Calculated properties

With r2SCAN, we obtain for Nb$_{6}$Al$_{7}$ [#166] a Nb 4d electron count per atom (filled states) of 4.3, a normalized first moment of the occupied Nb 4d projected density of states about E$_{F}$ of -2.11 eV, an Al 3p electron count per atom (filled states) of 2.2 and a normalized first moment of the occupied Al 3p projected density of states about E$_{F}$ of -3.93 eV.
With r²SCAN+rVV10, we obtain for C$_{20}$H$_{18}$F$_{4}$N$_{2}$NiO$_{6}$ [#2] a C 2p electron count per atom (filled states) of 2.6, a VBM-referenced center of mass of the occupied C 2p partial DOS of -5.54 eV, an O 2p electron count per atom (filled states) of 4.6, a VBM-referenced center of mass of the occupied O 2p partial DOS of -4.04 eV, a F 2p electron count per atom (filled states) of 5.2 and a VBM-referenced center of mass of the occupied F 2p partial DOS of -6.67 eV.
With r2SCAN, we obtain for TiRh$_{5}$As [#123] a Ti 3d electron count per atom (filled states) of 2.7, a normalized first moment of the occupied Ti 3d projected density of states about E$_{F}$ of -2.26 eV, a Rh 4d electron count per atom (filled states) of 8.2, a normalized first moment of the occupied Rh 4d projected density of states about E$_{F}$ of -2.64 eV, an As 4s electron count per atom (filled states) of 1.5 and a normalized first moment of the occupied As 4s projected density of states about E$_{F}$ of -12.51 eV.
With r2SCAN, we obtain for VMn$_{2}$Fe [#216] a V 3d electron count per atom (filled states) of 3.9, a normalized first moment of the occupied V 3d projected density of states about E$_{F}$ of -2.17 eV, a Mn 3d electron count per atom (filled states) of 5.7, a normalized first moment of the occupied Mn 3d projected density of states about E$_{F}$ of -2.60 eV, a Fe 3d electron count per atom (filled states) of 6.7 and a normalized first moment of the occupied Fe 3d projected density of states about E$_{F}$ of -2.77 eV.
With r2SCAN, we obtain for La$_{4}$In$_{3}$Sn [#25] an In 5p electron count per atom (filled states) of 2.2, a normalized first moment of the occupied In 5p projected density of states about E$_{F}$ of -1.35 eV, a Sn 5s electron count per atom (filled states) of 1.3, a normalized first moment of the occupied Sn 5s projected density of states about E$_{F}$ of -7.21 eV, a Sn 5p electron count per atom (filled states) of 2.9 and a normalized first moment of the occupied Sn 5p projected density of states about E$_{F}$ of -1.88 eV.
Calculations on K$_{3}$ScPu$_{2}$S$_{6}$ [#12] with r²SCAN+rVV10 yield a K 3p electron count per atom (filled states) of 6.0, a VBM-referenced center of mass of the occupied K 3p partial DOS of -14.17 eV, a Sc 3d electron count per atom (filled states) of 1.5, a Pu 6d electron count per atom (filled states) of 2.0, a Pu 5f electron count per atom (filled states) of 5.3 and a VBM-referenced center of mass of the occupied Pu 5f partial DOS of -0.60 eV.
With r²SCAN+rVV10, we obtain for C$_{4}$H$_{12}$FeN$_{10}$S$_{4}$ [#2] a Fe 3d electron count per atom (filled states) of 6.7, a VBM-referenced center of mass of the occupied Fe 3d partial DOS of -1.04 eV, a C 2p electron count per atom (filled states) of 2.0, a VBM-referenced center of mass of the occupied C 2p partial DOS of -6.10 eV, a N 2p electron count per atom (filled states) of 3.6 and a VBM-referenced center of mass of the occupied N 2p partial DOS of -6.71 eV.
Calculations on CoCr(PO4)2 [P21/m] with r²SCAN+U yield an O 2p electron count per atom (filled states) of 5.0 and a VBM-referenced center of mass of the occupied O 2p partial DOS of -3.72 eV.
Calculations on La2Ir4Ge3P [P-4m2] with r2SCAN yield a Ge 4s electron count per atom (filled states) of 1.4, a normalized first moment of the occupied Ge 4s projected density of states about E$_{F}$ of -9.48 eV, a Ge 4p electron count per atom (filled states) of 2.8, a normalized first moment of the occupied Ge 4p projected density of states about E$_{F}$ of -4.01 eV, a P 3p electron count per atom (filled states) of 3.5 and a normalized first moment of the occupied P 3p projected density of states about E$_{F}$ of -4.63 eV.
Calculations on LaIrF6 [Fm-3m] with r2SCAN yield a La 5d electron count per atom (filled states) of 0.9, a VBM-referenced center of mass of the occupied La 5d partial DOS of -5.55 eV, a La 4f electron count per atom (filled states) of 0.2, a VBM-referenced center of mass of the occupied La 4f partial DOS of -4.78 eV, an Ir 5d electron count per atom (filled states) of 6.9 and a VBM-referenced center of mass of the occupied Ir 5d partial DOS of -1.72 eV.
Calculations on AISe (AgInSe$_{2}$) [#156] with r²SCAN+rVV10 yield an Ag 4d electron count per atom (filled states) of 9.8, a normalized first moment of the occupied Ag 4d projected density of states about E$_{F}$ of -3.84 eV, an In 5s electron count per atom (filled states) of 1.1, a normalized first moment of the occupied In 5s projected density of states about E$_{F}$ of -6.89 eV, an In 5p electron count per atom (filled states) of 1.5 and a Se 4p electron count per atom (filled states) of 4.6.
Calculations on Ca3InBi2N [Immm] with r²SCAN+rVV10 yield an In 5s electron count per atom (filled states) of 1.1, a normalized first moment of the occupied In 5s projected density of states about E$_{F}$ of -5.85 eV, an In 5p electron count per atom (filled states) of 1.6, a normalized first moment of the occupied In 5p projected density of states about E$_{F}$ of -3.47 eV, a Bi 6s electron count per atom (filled states) of 1.8 and a normalized first moment of the occupied Bi 6s projected density of states about E$_{F}$ of -10.37 eV.
With r2SCAN, we obtain for Zr$_{2}$ON$_{2}$ [#1] a Zr 4d electron count per atom (filled states) of 1.9, a VBM-referenced center of mass of the occupied Zr 4d partial DOS of -3.00 eV, an O 2p electron count per atom (filled states) of 5.0, a VBM-referenced center of mass of the occupied O 2p partial DOS of -3.71 eV, a N 2p electron count per atom (filled states) of 4.2 and a VBM-referenced center of mass of the occupied N 2p partial DOS of -1.93 eV.
Calculations on C$_{18}$H$_{10}$Cl$_{2}$N$_{2}$ [#14] with r²SCAN+rVV10 yield a Cl 3p electron count per atom (filled states) of 5.1 and a VBM-referenced center of mass of the occupied Cl 3p partial DOS of -3.64 eV.
Calculations on Ca$_{6}$AuZn$_{5}$ [#65] with r2SCAN yield an Au 5d electron count per atom (filled states) of 9.8, a normalized first moment of the occupied Au 5d projected density of states about E$_{F}$ of -4.60 eV, a Zn 3d electron count per atom (filled states) of 10 and a normalized first moment of the occupied Zn 3d projected density of states about E$_{F}$ of -7.18 eV.
Calculations on Sr$_{4}$HgSn$_{2}$ [#166] with r2SCAN yield a Hg 5d electron count per atom (filled states) of 10, a VBM-referenced center of mass of the occupied Hg 5d partial DOS of -7.67 eV, a Sn 5s electron count per atom (filled states) of 1.7, a VBM-referenced center of mass of the occupied Sn 5s partial DOS of -6.65 eV, a Sn 5p electron count per atom (filled states) of 4.4 and a VBM-referenced center of mass of the occupied Sn 5p partial DOS of -1.12 eV.
Calculations on BaAu$_{2}$In$_{2}$ [#139] with r2SCAN yield an In 5p electron count per atom (filled states) of 2.3 and a normalized first moment of the occupied In 5p projected density of states about E$_{F}$ of -3.00 eV.
Calculations on HoCoSn [#62] with r2SCAN yield a Ho 5d electron count per atom (filled states) of 2.3, a normalized first moment of the occupied Ho 5d projected density of states about E$_{F}$ of -2.25 eV, a Co 3d electron count per atom (filled states) of 7.8, a normalized first moment of the occupied Co 3d projected density of states about E$_{F}$ of -2.15 eV, a Sn 5s electron count per atom (filled states) of 1.3 and a normalized first moment of the occupied Sn 5s projected density of states about E$_{F}$ of -7.99 eV.
With r²SCAN+rVV10, we obtain for Ba2BiAlTe5 [Cmc21] a Ba 5p electron count per atom (filled states) of 6.0, a VBM-referenced center of mass of the occupied Ba 5p partial DOS of -12.79 eV, a Bi 6s electron count per atom (filled states) of 2.0, a VBM-referenced center of mass of the occupied Bi 6s partial DOS of -10.29 eV, a Bi 6p electron count per atom (filled states) of 2.5 and an Al 3p electron count per atom (filled states) of 1.9.
With r2SCAN, we obtain for La$_{3}$Ge$_{3}$Si [#44] a Ge 4p electron count per atom (filled states) of 2.7, a normalized first moment of the occupied Ge 4p projected density of states about E$_{F}$ of -2.85 eV, a Si 3p electron count per atom (filled states) of 2.7 and a normalized first moment of the occupied Si 3p projected density of states about E$_{F}$ of -3.41 eV.
With r²SCAN+rVV10, we obtain for In$_{6}$SnBi$_{2}$ [#12] an In 5s electron count per atom (filled states) of 1.3, a normalized first moment of the occupied In 5s projected density of states about E$_{F}$ of -4.90 eV, an In 5p electron count per atom (filled states) of 1.7, a normalized first moment of the occupied In 5p projected density of states about E$_{F}$ of -3.47 eV, a Sn 5s electron count per atom (filled states) of 1.5 and a normalized first moment of the occupied Sn 5s projected density of states about E$_{F}$ of -6.79 eV.
With r2SCAN, we obtain for Sc$_{6}$AlSb$_{2}$ [#189] a Sc 3d electron count per atom (filled states) of 1.9, a normalized first moment of the occupied Sc 3d projected density of states about E$_{F}$ of -1.56 eV, an Al 3p electron count per atom (filled states) of 2.9, a normalized first moment of the occupied Al 3p projected density of states about E$_{F}$ of -1.81 eV, a Sb 5s electron count per atom (filled states) of 1.6 and a normalized first moment of the occupied Sb 5s projected density of states about E$_{F}$ of -10.18 eV.
With r²SCAN+rVV10, we obtain for AgMgSnSe$_{4}$ [#74] an Ag 4d electron count per atom (filled states) of 9.7, a normalized first moment of the occupied Ag 4d projected density of states about E$_{F}$ of -3.82 eV, a Sn 5s electron count per atom (filled states) of 1.3, a normalized first moment of the occupied Sn 5s projected density of states about E$_{F}$ of -7.68 eV, a Sn 5p electron count per atom (filled states) of 2.1 and a Se 4p electron count per atom (filled states) of 4.7.
Calculations on Li2LaCeO2Se2 [P4mm] with r2SCAN yield a La 5d electron count per atom (filled states) of 1.2, a VBM-referenced center of mass of the occupied La 5d partial DOS of -4.85 eV, a La 4f electron count per atom (filled states) of 0.2, a VBM-referenced center of mass of the occupied La 4f partial DOS of -4.05 eV, a Ce 5d electron count per atom (filled states) of 1.2 and a VBM-referenced center of mass of the occupied Ce 5d partial DOS of -4.84 eV.